1. H3PO4-mediated Si-O bond rupture of Si(C(CH3)3)(OH)2-OSiH3 in aqueous solution, a cluster model of a low-dielectric-constant film or silane monolayer, 3 further explicit waters, etchant at 1 mol/L, associative path: ωB97M-V/SMD//B3LYP-D4 (remark: this method missed its lab check; in ωB97M-V/SMD it lies below a neighboring minimum, so is no barrier from that side) Gibbs energy of the second transition state relative to the separated reactants (H transfer, 25 °C) 90.2 kJ/mol, Gibbs energy of the third transition state relative to the separated reactants (H transfer, 25 °C) 94.7 kJ/mol
2. HfF4(-111) slab, reaction Hf(NMe2)* + 3 F* → Hf vacancy + HfF3(NMe2)(g) at a top Hf atom (originally bonded to 6 F), 1.78 nm² cell: r2SCAN+rVV10 (remark: not checked against measurements) desorption energy of the etch product 3.32 eV
3. InGaZnO4 (P2/m), Al on Ga's site next to a vacancy of Zn, with its cations ordered, net spin 1 μB at charge -1 and 0 μB at charge -2: HISS (remark: one charge is never the lowest (negative U); the carrier changes its orbital on the way; from an extrapolated curve; such barriers missed their lab check, and real ones can be far lower) classical capture barrier from the configuration-coordinate curves (hole capture at charge -2) 0.02 eV
4. Ge(100)-(2×1) with one OH and one H on each dimer, all OH on the same side of the dimer row, after replacing 1.6 OH per nm² by F, reaction OH(surface) + 1/2 F2(g) → F(surface) + 1/2 O2(g) + 1/2 H2(g), 1.28 nm² cell: rev-vdW-DF2//r2SCAN+rVV10 (remark: r2SCAN+rVV10 missed its lab check on metals) mean reaction energy (from zero up to this coverage) -0.55 eV
5. 4H-SiC(0001) surface with 1 ML OH (one per outermost Si atom), ordered monolayer of the aminosilane C14H16F17NSi (O-H* + R-SiMe2(NMe2) → O-SiMe2R* + HNMe2, R = 1H,1H,2H,2H-perfluorodecyl), 2.04 molecules per nm², 1 per cell: optB88-vdW on rev-vdW-DF2 geometries (remark: not checked against measurements; on the hexagonally stacked one of this polytype's two terraces; the reference surface relaxed to a lower form) reaction energy per molecule (from the uncoated surface and the gas, negative if favourable) -1.48 eV
6. amorphous In-Zn mixed oxide with a molar In-to-Zn ratio of 1:1, O atom (bonded to 2 In and 2 Zn; 3.43 Å from the defect) at an O vacancy (charge +2; the missing O was bonded to 4 In; nearest metals In at 2.3 Å, In at 2.5 Å, In at 2.7 Å, In at 2.8 Å and Zn at 3.1 Å): r²SCAN (remark: not checked against measurements; a learned potential made the glass; includes a lasting rearrangement of the glass; without the cell's charged background, about 0.2 eV higher per unit of positive charge; with the core hole its sign may differ) initial-state O 1s binding-energy shift (relative to its element's mean in the defect-free film) 0.31 eV, initial-state O 1s binding-energy shift (relative to the same atom without the defect) 0.30 eV
7. an extra Ag atom in amorphous Si2N2O, mean over cells' lowest sites: HSE06 on r2SCAN geometries (remark: not checked against measurements; a learned potential made the glass; the guest binds to a flaw of the glass in some cells; a charge between them is left out, as it didn't stay on the guest) transition level above valence band (+1/-1) 2.79 eV
8. the reaction cyclo[CCCHCHCH]* → CCHCHCHC* on Mo(110) precovered with 10.7 O per nm², 1.12 nm² cell: RPBE//rev-vdW-DF2 (remark: the layer has a lower arrangement that the search missed) activation barrier from the adsorbed reactant 0.83 eV, energy of the transition state less that on the clean surface, both relative to the gas 0.87 eV
9. an O vacancy near the interface of amorphous Al2O3 on monolayer MoS2, 1.5 Å into the amorphous Al2O3 from interface 1, total charge +2, reaction: H in the O vacancy + H on a nearby anion → the vacancy + H2: HSE06+D3(BJ) (remark: one path at one site in one model; may include a change elsewhere in the stack; not checked against measurements) forward barrier 1.52 eV
10. β-Si3N4(0001) with 6.0 NH2/nm² and 6.0 NH/nm², band of the antisymmetric N-C stretch of CH3 bonded to N (2 modes per cell) at the reacting site before the step N-Hf(NH2)(NMe2)2* + NH3 → N-Hf(NH2)2(NMe2)* + HNMe2 (earlier: Hf(NMe2)4 binds at N-H and loses NMe2 as HNMe2, then NH3 replaces the grafted group's NMe2 with NH2, releasing HNMe2), 1.5 nm² cell: PBEsol mean length of the stretching bonds 1.442 Å
11. interstitial N near the interface of amorphous Al2O3 on amorphous InGaZn4O7, 1.7 Å into the amorphous InGaZn4O7 from interface 1, bonded to 1 Al + 2 O at charge +3, bonded to 1 O + 3 Zn at charge -1: HISS (remark: one site in one model; its depth differs with its charge; the same calculation in HSE06 missed its lab check) effective correlation energy U (charge 0) 0.77 eV
12. amorphous phase of In-Ga-Zn-O with 5:1:6 cation stoichiometry, O atom (bonded to 1 In and 3 Zn; 2.89 Å from the defect) at an O vacancy holding one H (charge -1; as H on metal; the missing O was bonded to 1 In and 2 Zn; nearest metals Zn at 1.9 Å, Zn at 2.0 Å, In at 2.4 Å, In at 2.7 Å and Zn at 2.8 Å): r²SCAN (remark: not checked against measurements; a learned potential made the glass; metals trap two of the electrons, and in HSE06 such forms are almost never as stable as charge +1; without the cell's charged background, about 0.2 eV higher per unit of positive charge; with the core hole its sign may differ) initial-state O 1s binding-energy shift (relative to its element's mean in the defect-free film) 0.21 eV, initial-state O 1s binding-energy shift (relative to the same atom without the defect) 0.09 eV
13. amorphous In-Zn mixed oxide with a molar In-to-Zn ratio of 1:2, O atom (neighbours Zn at 1.94 Å (which has 4 O), Zn at 2.05 Å (5 O), In at 2.18 Å (5 O), In at 2.24 Å (6 O)), defect-free, quenched sample 5: LAK ΔSCF on r2SCAN geometries (remark: not checked against measurements; a learned potential made the glass) core-level O 1s binding-energy shift (relative to its element's mean in the defect-free film) -0.05 eV
14. amorphous In-Ga-Zn oxide (In:Ga:Zn = 2:1:2), O atom (bonded to 1 In and 3 Zn; 3.00 Å from the defect) at an O vacancy holding one H (charge -1; as H on metal; the missing O was bonded to 2 In and 2 Zn; nearest metals In at 2.0 Å, Zn at 2.0 Å, In at 2.1 Å, Zn at 2.3 Å and Ga at 3.4 Å): HSE06 on r2SCAN geometries (remark: such values missed their lab check; a learned potential made the glass; it may ionize in a larger cell; metals trap two of the electrons, and in HSE06 such forms are almost never as stable as charge +1) quadrupole coupling C_Q of ¹⁷O 1.30 MHz
15. nitrided 4H-SiC/SiO2 stack with (0001) and (000-1) interfaces, C atom (bonded to 2 H at 1.09 to 1.10 Å and 2 Si at 1.91 to 1.97 Å; bonded to the added H; 1.3 Å into the amorphous SiO2 from the interface at the Si face (0001) of 4H-SiC) at interstitial H (charge -1; 1.5 Å into the amorphous SiO2 from the interface at the Si face (0001) of 4H-SiC) in a stack: PBEsol ΔSCF on HSE06 geometries (remark: atoms' shifts narrowly missed their lab check; one small model of the interface; includes a wider rearrangement of the stack; atoms move off their sites; includes this model's interface dipole) core-level C 1s binding-energy shift (relative to the mean line inside the 4H-SiC without the defect) -0.24 eV, initial-state part of the C 1s shift (relative to the mean line inside the 4H-SiC without the defect) -0.84 eV, final-state (screening) part of the C 1s shift (relative to the mean line inside the 4H-SiC without the defect) 0.60 eV
16. V_O–NH complex near the HfO2/Si(001) interface, 0.3 Å into the amorphous HfO2 from interface 1, the upper (001) face of Si against HfO2: TASK (remark: one site in one model; one charge is only metastable; the passivant doesn't stay bonded at the defect; the same calculation in HSE06 missed its lab check) transition level above valence band of Si (0/-2) 1.28 eV